DFT results

DFT-PBEsol predicts that a (0001) slab of ilmenite-type SnZnO$_3$ (14.0 Å slab) has a γ$_{surf}$ of 0.5 J m⁻².
DFT-PBE gives a (110) film of W (about 13 Å thick) a DOS within ~0.2 eV of E$_F$ of 0.612 states/eV per atom.
DFT-PBEsol predicts that a (11$\bar{2}$0) slab of rhombohedral TaGaC$_2$ in R3m (6.9 Å slab) has an E$_{vac}$ − E$_{VBM}$ of 4.3 eV.
DFT-PBE predicts that a slab model of the (010) surface of FeTe$_2$ (~9 Å thick, outermost Te replaced by Se) has a work function φ of 4.9 eV.